Task: estimate the r2SCAN meta-GGA result for rhombohedral CdTlAs3O6 in R3, rhombohedral.
Answer: ρ 4.889 g/cm³, mean NN distance 1.857 angstrom, lattice parameter a 9.843 angstrom, c-axis lattice parameter 7.743 angstrom and avg. NN distance at the As site (2 neighbors) 1.739 angstrom

Task: estimate the r2SCAN meta-GGA result for Ge3SSe2 in C2/c.
Answer: ρ 5.283 g/cm³, mean NN distance 2.714 angstrom, lattice parameter a 6.779 angstrom, length of lattice vector b 11.80 angstrom, c-axis lattice parameter 6.798 angstrom and β (conventional cell) 109.5 deg

Task: estimate the r2SCAN meta-GGA result for WNi3 in Pm-3n.
Answer: ρ 12.70 g/cm³, mean NN distance 2.342 angstrom, lattice parameter a 4.549 angstrom and closest interatomic contact involving tungsten 2.543 angstrom

Task: estimate the r2SCAN meta-GGA result for cubic Mn2FeGa in F-43m, cubic ((001) biaxial strain, ε = -1%).
Answer: ρ 7.857 g/cm³, mean NN distance 2.529 angstrom, distance from manganese to the closest atom in its first coordination shell 2.529 angstrom, longest Mn bond length in the first coordination shell 2.529 angstrom and perpendicular strain ε⊥ along the (001) normal 1.737 %

Q: What does r2SCAN meta-GGA give for TaVMn4Ga2 in I4/mmm (remark: doubtful)?
A: The ρ is 8.672 g/cm³, the mean NN distance is 2.641 angstrom, the lattice parameter a is 5.985 angstrom, the c-axis lattice parameter is 6.320 angstrom, the average distance from Ta to its 14 nearest neighbors is 2.815 angstrom and the average distance from V to its 14 nearest neighbors is 2.815 angstrom.

Task: estimate the r2SCAN meta-GGA result for orthorhombic Mg2Cd2Se3S in Pmm2, orthorhombic.
Answer: ρ 5.325 g/cm³, mean NN distance 2.704 angstrom, lattice parameter a 3.905 angstrom, length of lattice vector b 5.516 angstrom, c-axis lattice parameter 7.853 angstrom and average distance from S to its 6 nearest neighbors 2.720 angstrom

Q: What does r2SCAN meta-GGA give for tetragonal LiIn3Sb2Te2 in P-4m2, tetragonal?
A: The ρ is 5.151 g/cm³, the mean NN distance is 2.801 angstrom, the lattice parameter a is 4.593 angstrom, the c-axis lattice parameter is 12.99 angstrom and the avg. NN distance at the Li site (4 neighbors) is 2.762 angstrom.

Experimentally, MgS (cubic, Fm-3m) has a density of 2.68 g/cm³ (298 K).
Q: What does HSE06 hybrid DFT give for B4 magnesium sulfide?
A: The ρ is 2.063 g/cm³, the mean NN distance is 2.450 angstrom and the average distance from S to its 4 nearest neighbors is 2.452 angstrom.

Q: What does r2SCAN meta-GGA give for cubic ScCu4Cd in F-43m, cubic ((110) biaxial strain, ε = -2.4%)?
A: The ρ is 8.229 g/cm³, the mean NN distance is 2.555 angstrom, the distance from copper to the closest atom in its first coordination shell is 2.411 angstrom, the longest Cu bond length in the first coordination shell is 2.524 angstrom and the perpendicular strain ε⊥ along the (110) normal is 2.017 %.

Task: estimate the r2SCAN meta-GGA result for tetragonal AuAgSn in P4/nmm, tetragonal.
Answer: ρ 11.53 g/cm³, mean NN distance 2.803 angstrom, lattice parameter a 4.155 angstrom, c-axis lattice parameter 7.069 angstrom and avg. NN distance at the Ag site (8 neighbors) 2.924 angstrom

When Pt3In (yixunite, Pm-3m) is measured, the density is 18.33 g/cm³ (given as specific gravity).
Task: estimate the r2SCAN meta-GGA result for Pt3In in P63/mmc.
Answer: ρ 17.87 g/cm³, mean NN distance 2.814 angstrom, lattice parameter a 5.702 angstrom, c-axis lattice parameter 4.620 angstrom and avg. NN distance at the Pt site (12 neighbors) 2.841 angstrom

Task: estimate the r2SCAN meta-GGA result for hexagonal CdCu in P-6m2, hexagonal.
Answer: ρ 9.048 g/cm³, lattice parameter a 2.918 angstrom and c-axis lattice parameter 4.379 angstrom

Q: What does r2SCAN meta-GGA give for Na3AuO in Pm-3m (+1% biaxial strain in the (001) plane)?
A: The ρ is 4.945 g/cm³, the mean NN distance is 2.462 angstrom, the distance from oxygen to the closest atom in its first coordination shell is 2.258 angstrom, the longest O bond length in the first coordination shell is 2.290 angstrom and the perpendicular strain ε⊥ along the (001) normal is -0.413 %.

Measurements on LaN (Fm-3m) find a density of 6.73 g/cm³.
Task: estimate the r2SCAN meta-GGA result for cubic LaN (lanthanum nitride) in I-43m, cubic.
Answer: ρ 4.458 g/cm³, mean NN distance 2.403 angstrom, lattice parameter a 7.695 angstrom and avg. NN distance at the N site (4 neighbors) 2.430 angstrom

Q: What does r2SCAN meta-GGA give for CaYAg2Ga4 in Amm2?
A: The ρ is 6.611 g/cm³, the mean NN distance is 2.733 angstrom, the lattice parameter a is 6.635 angstrom, the length of lattice vector b is 4.552 angstrom, the c-axis lattice parameter is 10.37 angstrom and the mean distance between the Ag site and its first-shell neighbors is 2.931 angstrom.

Task: estimate the r2SCAN meta-GGA result for cubic V6ZnAu in Pm-3, cubic.
Answer: ρ 8.558 g/cm³, mean NN distance 2.446 angstrom, lattice parameter a 4.794 angstrom and avg. NN distance at the Zn site (12 neighbors) 2.674 angstrom